Simulation summary

Task: estimate the transition-state theory on CCSD(T)//PBE0-D3(BJ) result for the gas-phase reaction TiCpH(OMe)2 → TiCp(OMe) + MeOH (remark: not checked against measurements; the saddle lies below the separated products; the products need a change of spin).
Answer: log10 of the high-pressure rate constant in s⁻¹ (200 °C) -10.5, log10 of the high-pressure rate constant in s⁻¹ (300 °C) -6.2 and log10 of the high-pressure rate constant in s⁻¹ (400 °C) -3.2

Q: What does transition-state theory on r²SCAN-D4//PBE0-D3(BJ) give for the gas-phase reaction AlH2(SMe) → AlH + MeSH (remark: not checked against measurements; the saddle lies below the separated products; the program warned about an electronic state)?
A: The log10 of the high-pressure rate constant in s⁻¹ (200 °C) is -13.6, the log10 of the high-pressure rate constant in s⁻¹ (300 °C) is -8.9 and the log10 of the high-pressure rate constant in s⁻¹ (400 °C) is -5.5.

Task: estimate the transition-state theory on ωB97M-V//PBE0-D3(BJ) result for the gas-phase reaction ReO3(OiPr) → ReO3H + Me2CO (remark: not checked against measurements).
Answer: log10 of the high-pressure rate constant in s⁻¹ (200 °C) -10.8, log10 of the high-pressure rate constant in s⁻¹ (300 °C) -6.6 and log10 of the high-pressure rate constant in s⁻¹ (400 °C) -3.7

Q: What does transition-state theory on ωB97M-V//PBE0-D3(BJ) give for the gas-phase reaction GeMe3(OMe) → GeHMe3 + HCHO (remark: not checked against measurements)?
A: The log10 of the high-pressure rate constant in s⁻¹ (200 °C) is -16.9, the log10 of the high-pressure rate constant in s⁻¹ (300 °C) is -11.6 and the log10 of the high-pressure rate constant in s⁻¹ (400 °C) is -8.0.

Task: estimate the transition-state theory on r²SCAN-D4//PBE0-D3(BJ) result for the gas-phase reaction InMe2(O2CH) → InHMe2 + CO2 (remark: not checked against measurements).
Answer: log10 of the high-pressure rate constant in s⁻¹ (200 °C) -1.5, log10 of the high-pressure rate constant in s⁻¹ (300 °C) 1.2 and log10 of the high-pressure rate constant in s⁻¹ (400 °C) 3.0

Q: What does transition-state theory on ωB97M-V//PBE0-D3(BJ) give for the gas-phase reaction Ti(OtBu)4 → Ti(OH)(OtBu)3 + Me2C=CH2 (remark: not checked against measurements)?
A: The log10 of the high-pressure rate constant in s⁻¹ (200 °C) is -11.1, the log10 of the high-pressure rate constant in s⁻¹ (300 °C) is -6.7 and the log10 of the high-pressure rate constant in s⁻¹ (400 °C) is -3.6.

Task: estimate the transition-state theory on r²SCAN-D4//PBE0-D3(BJ) result for the gas-phase reaction SiH3(NHEt) → SiH4 + HN=CHMe (remark: not checked against measurements).
Answer: log10 of the high-pressure rate constant in s⁻¹ (200 °C) -19.8, log10 of the high-pressure rate constant in s⁻¹ (300 °C) -14.1 and log10 of the high-pressure rate constant in s⁻¹ (400 °C) -10.1

Q: What does transition-state theory on CCSD(T)//PBE0-D3(BJ) give for the gas-phase reaction B(tBu)3 → BH(tBu)2 + Me2C=CH2 (remark: not checked against measurements)?
A: The log10 of the high-pressure rate constant in s⁻¹ (200 °C) is -1.4, the log10 of the high-pressure rate constant in s⁻¹ (300 °C) is 1.2 and the log10 of the high-pressure rate constant in s⁻¹ (400 °C) is 3.0.

Task: estimate the transition-state theory on ωB97M-V//PBE0-D3(BJ) result for the gas-phase reaction Ag(NEt2) → Ag(NHEt) + C2H4 (remark: not checked against measurements; the program warned about an electronic state).
Answer: log10 of the high-pressure rate constant in s⁻¹ (200 °C) -11.6, log10 of the high-pressure rate constant in s⁻¹ (300 °C) -7.2 and log10 of the high-pressure rate constant in s⁻¹ (400 °C) -4.1

Task: estimate the transition-state theory on ωB97M(2)//PBE0-D3(BJ) result for the gas-phase reaction Sc(NMe2)3 → ScH(NMe2)2 + MeN=CH2 (remark: not checked against measurements; the saddle lies below the separated products).
Answer: log10 of the high-pressure rate constant in s⁻¹ (200 °C) -2.3, log10 of the high-pressure rate constant in s⁻¹ (300 °C) 1.5 and log10 of the high-pressure rate constant in s⁻¹ (400 °C) 4.1

Q: What does transition-state theory on ωB97M-V//PBE0-D3(BJ) give for the gas-phase reaction Ti(C5Me5)(OtBu)3 → Ti(C5Me5)(OH)(OtBu)2 + Me2C=CH2 (remark: not checked against measurements)?
A: The log10 of the high-pressure rate constant in s⁻¹ (200 °C) is -12.3, the log10 of the high-pressure rate constant in s⁻¹ (300 °C) is -7.8 and the log10 of the high-pressure rate constant in s⁻¹ (400 °C) is -4.6.

Task: estimate the transition-state theory on CCSD(T)//PBE0-D3(BJ) result for the gas-phase reaction SnCl3(OtBu) → SnCl3(OH) + Me2C=CH2 (remark: not checked against measurements).
Answer: log10 of the high-pressure rate constant in s⁻¹ (200 °C) -10.2, log10 of the high-pressure rate constant in s⁻¹ (300 °C) -5.9 and log10 of the high-pressure rate constant in s⁻¹ (400 °C) -2.9

Q: What does transition-state theory on ωB97M-V//PBE0-D3(BJ) give for the gas-phase reaction Zr(NEtMe)(OMe)3 → ZrH(OMe)3 + MeN=CHMe (remark: not checked against measurements; the saddle lies below the separated products)?
A: The log10 of the high-pressure rate constant in s⁻¹ (200 °C) is -4.6, the log10 of the high-pressure rate constant in s⁻¹ (300 °C) is -1.5 and the log10 of the high-pressure rate constant in s⁻¹ (400 °C) is 0.7.

Task: estimate the transition-state theory on CCSD(T)//PBE0-D3(BJ) result for the gas-phase reaction TaCl4(NiPr2) → TaHCl4 + iPrN=CMe2 (remark: not checked against measurements; the saddle lies below the separated products).
Answer: log10 of the high-pressure rate constant in s⁻¹ (200 °C) -8.0, log10 of the high-pressure rate constant in s⁻¹ (300 °C) -4.3 and log10 of the high-pressure rate constant in s⁻¹ (400 °C) -1.7

Q: What does transition-state theory on r²SCAN-D4//PBE0-D3(BJ) give for the gas-phase reaction PH2(NEt2) → PH + HNEt2 (remark: not checked against measurements; the products need a change of spin)?
A: The log10 of the high-pressure rate constant in s⁻¹ (200 °C) is -8.9, the log10 of the high-pressure rate constant in s⁻¹ (300 °C) is -5.0 and the log10 of the high-pressure rate constant in s⁻¹ (400 °C) is -2.3.

Task: estimate the transition-state theory on ωB97M(2)//PBE0-D3(BJ) result for the gas-phase reaction Te(OiPr)2 → TeH(OiPr) + Me2CO (remark: not checked against measurements).
Answer: log10 of the high-pressure rate constant in s⁻¹ (200 °C) -7.0, log10 of the high-pressure rate constant in s⁻¹ (300 °C) -3.4 and log10 of the high-pressure rate constant in s⁻¹ (400 °C) -0.8

Task: estimate the transition-state theory on PBE0-D3(BJ) result for the gas-phase reaction BH2(vinyl) → BH + C2H4 (remark: not checked against measurements; the saddle lies below the separated products).
Answer: log10 of the high-pressure rate constant in s⁻¹ (200 °C) -27.2, log10 of the high-pressure rate constant in s⁻¹ (300 °C) -19.6 and log10 of the high-pressure rate constant in s⁻¹ (400 °C) -14.2

Task: estimate the transition-state theory on ωB97M-V//PBE0-D3(BJ) result for the gas-phase reaction Zr(OMe)3(OtBu) → Zr(OH)(OMe)3 + Me2C=CH2 (remark: not checked against measurements).
Answer: log10 of the high-pressure rate constant in s⁻¹ (200 °C) -14.9, log10 of the high-pressure rate constant in s⁻¹ (300 °C) -9.9 and log10 of the high-pressure rate constant in s⁻¹ (400 °C) -6.4

Q: What does transition-state theory on r²SCAN-D4//PBE0-D3(BJ) give for the gas-phase reaction Ti(C5Me5)H(OMe)2 → Ti(C5Me5)(OMe) + MeOH (remark: not checked against measurements; the saddle lies below the separated products; the program warned about an electronic state; the products need a change of spin)?
A: The log10 of the high-pressure rate constant in s⁻¹ (200 °C) is -12.4, the log10 of the high-pressure rate constant in s⁻¹ (300 °C) is -7.9 and the log10 of the high-pressure rate constant in s⁻¹ (400 °C) is -4.7.

Q: What does transition-state theory on PBE0-D3(BJ) give for the gas-phase reaction SiH3(vinyl) → SiH4 + C2H2 (remark: not checked against measurements)?
A: The log10 of the high-pressure rate constant in s⁻¹ (200 °C) is -28.9, the log10 of the high-pressure rate constant in s⁻¹ (300 °C) is -21.4 and the log10 of the high-pressure rate constant in s⁻¹ (400 °C) is -16.1.

Task: estimate the transition-state theory on ωB97M-V result for the gas-phase reaction In(OEt) → InH + MeCHO (remark: not checked against measurements; the saddle lies below the separated products).
Answer: log10 of the high-pressure rate constant in s⁻¹ (200 °C) -0.9, log10 of the high-pressure rate constant in s⁻¹ (300 °C) 1.7 and log10 of the high-pressure rate constant in s⁻¹ (400 °C) 3.5

Task: estimate the transition-state theory on ωB97M-V//PBE0-D3(BJ) result for the gas-phase reaction Sn(NEtMe)2 → SnH(NEtMe) + MeN=CHMe (remark: not checked against measurements).
Answer: log10 of the high-pressure rate constant in s⁻¹ (200 °C) -1.3, log10 of the high-pressure rate constant in s⁻¹ (300 °C) 1.4 and log10 of the high-pressure rate constant in s⁻¹ (400 °C) 3.2

Q: What does transition-state theory on PBE0-D3(BJ) give for the gas-phase reaction SiMe3(NHiPr) → SiMe3(NH2) + propene (remark: not checked against measurements)?
A: The log10 of the high-pressure rate constant in s⁻¹ (200 °C) is -18.3, the log10 of the high-pressure rate constant in s⁻¹ (300 °C) is -12.8 and the log10 of the high-pressure rate constant in s⁻¹ (400 °C) is -8.9.

Task: estimate the transition-state theory on PBE0-D3(BJ) result for the gas-phase reaction AlMe2(OEt) → AlMe2(OH) + C2H4 (remark: not checked against measurements).
Answer: log10 of the high-pressure rate constant in s⁻¹ (200 °C) -16.1, log10 of the high-pressure rate constant in s⁻¹ (300 °C) -10.9 and log10 of the high-pressure rate constant in s⁻¹ (400 °C) -7.2

Task: estimate the transition-state theory on ωB97M-V//PBE0-D3(BJ) result for the gas-phase reaction ZnMe(NHEt) → ZnHMe + HN=CHMe (remark: not checked against measurements).
Answer: log10 of the high-pressure rate constant in s⁻¹ (200 °C) -5.8, log10 of the high-pressure rate constant in s⁻¹ (300 °C) -2.5 and log10 of the high-pressure rate constant in s⁻¹ (400 °C) -0.1

Q: What does transition-state theory on CCSD(T)//PBE0-D3(BJ) give for the gas-phase reaction GeMe3(tBu) → GeHMe3 + Me2C=CH2 (remark: not checked against measurements)?
A: The log10 of the high-pressure rate constant in s⁻¹ (200 °C) is -30.9, the log10 of the high-pressure rate constant in s⁻¹ (300 °C) is -23.1 and the log10 of the high-pressure rate constant in s⁻¹ (400 °C) is -17.6.

Q: What does transition-state theory on ωB97M-V//PBE0-D3(BJ) give for the gas-phase reaction AsH2Et → AsH + C2H6 (remark: not checked against measurements; the products need a change of spin)?
A: The log10 of the high-pressure rate constant in s⁻¹ (200 °C) is -8.6, the log10 of the high-pressure rate constant in s⁻¹ (300 °C) is -4.7 and the log10 of the high-pressure rate constant in s⁻¹ (400 °C) is -2.0.

Q: What does transition-state theory on PBE0-D3(BJ) give for the gas-phase reaction Ga(OEt)3 → Ga(OH)(OEt)2 + C2H4 (remark: not checked against measurements)?
A: The log10 of the high-pressure rate constant in s⁻¹ (200 °C) is -14.0, the log10 of the high-pressure rate constant in s⁻¹ (300 °C) is -9.0 and the log10 of the high-pressure rate constant in s⁻¹ (400 °C) is -5.5.

Q: What does transition-state theory on r²SCAN-D4//PBE0-D3(BJ) give for the gas-phase reaction Ta(NtBu)(NEtMe)3 → Ta(NtBu)H(NEtMe)2 + MeN=CHMe (remark: not checked against measurements)?
A: The log10 of the high-pressure rate constant in s⁻¹ (200 °C) is -6.5, the log10 of the high-pressure rate constant in s⁻¹ (300 °C) is -3.0 and the log10 of the high-pressure rate constant in s⁻¹ (400 °C) is -0.6.

Q: What does transition-state theory on r²SCAN-D4//PBE0-D3(BJ) give for the gas-phase reaction TeH(SH) → Te + H2S (remark: not checked against measurements; the products need a change of spin)?
A: The log10 of the high-pressure rate constant in s⁻¹ (200 °C) is -1.2, the log10 of the high-pressure rate constant in s⁻¹ (300 °C) is 1.3 and the log10 of the high-pressure rate constant in s⁻¹ (400 °C) is 3.0.

Task: estimate the transition-state theory on r²SCAN-D4//PBE0-D3(BJ) result for the gas-phase reaction TeH(OSiMe3) → Te + SiMe3(OH) (remark: not checked against measurements; the products need a change of spin).
Answer: log10 of the high-pressure rate constant in s⁻¹ (200 °C) -4.7, log10 of the high-pressure rate constant in s⁻¹ (300 °C) -1.6 and log10 of the high-pressure rate constant in s⁻¹ (400 °C) 0.6

Task: estimate the transition-state theory on CCSD(T)//ωB97M-V result for the gas-phase reaction Zr(iPr)4 → ZrH(iPr)3 + propene (remark: not checked against measurements; the saddle lies below the separated products).
Answer: log10 of the high-pressure rate constant in s⁻¹ (200 °C) 0.2, log10 of the high-pressure rate constant in s⁻¹ (300 °C) 2.3 and log10 of the high-pressure rate constant in s⁻¹ (400 °C) 3.8